| crystal | space group | method | Debye temperature derived from elastic moduli [K] |
|---|---|---|---|
| AlAgCd$_2$Te$_4$ | I-42m, #121 | DFT-PBEsol | 175.0 |
| InCsO$_2$ | R-3m, #166 | DFT-PBEsol | 326.5 |